Simulation summary

Compound, Space group, System, Functional, Remark, Result
monoclinic HfO2, P21/c, "interstitial Ir, net spin 0 μB at charge +1 and 1 μB at charge 0", DD-r2SCAN, one charge is never the lowest (negative U); such values missed their lab check, vertical emission energy if radiative (electron capture at charge +1) 0.29 eV; vertical photoionization energy (electron release from charge 0) 3.19 eV
4H-SiC, No. 186, "Be(C) defect, C site with quasi-cubic stacking, spin magnetic moments of 2 μB in the +2 charge state and 3 μB in the +1 charge state, with the +2 state in a metastable atomic configuration", DD-r2SCAN, it has rearranged away from the named sites; one charge is never the lowest (negative U); such values missed their lab check, vertical emission energy if radiative (electron capture at charge +2) 1.38 eV; vertical photoionization energy (hole release from charge +2) 2.12 eV